DFT results

SnPt2TeS2Se3, sheet by r2SCAN (remark: doubtful) -> electron affinity χ 4.77 eV
perovskite SnBaO₃ by optB88-vdW -> K_0 116 GPa; vs observed: bulk modulus = 145.87 GPa (cubic, ceramic, 298 K, about 95% dense, derived from measured E and G)
orthorhombic TiSiO₄ (Pnc2), -2% equibiaxial strain in (001) by PBE -> conduction-band effective mass 2.04 m_0
hexagonal SnIn₇ (P-6m2) by PBEsol (remark: doubtful) -> mean nearest-neighbor separation 3.282 Å, a 6.583 Å, length of lattice vector c 5.447 Å
monoclinic PtNbSe₄ (P2/m), P = 4 GPa by PBE+D3(BJ) -> volume per atom 19.8 Å³/atom
monoclinic ordered Mg₀.₅Cd₀.₅PbO₂ (Pm), +1.8% shear deformation between [001] and [010] by PBE -> mean nearest-neighbor separation 2.104 Å, shortest bond length from O to its first coordination sphere 1.941 Å, longest O bond length in the first coordination shell 2.364 Å
Li16Sb2N8O (R-3), at 9 GPa by PBE+D3 -> harmonic mean of the directional hole effective masses 0.851 m_0
tetragonal Cu₂ScPS₂ (I4/mmm) by PBEsol -> volume per atom 17.8 Å³/atom